Calculated properties

Within r2SCAN+rVV10, orthorhombic PdSi(111) deposited on trigonal ZrS2(0001) is found to have a minimum distance across the interface d_min of 2.35 angstrom and an interface dipole of -0.756 eV.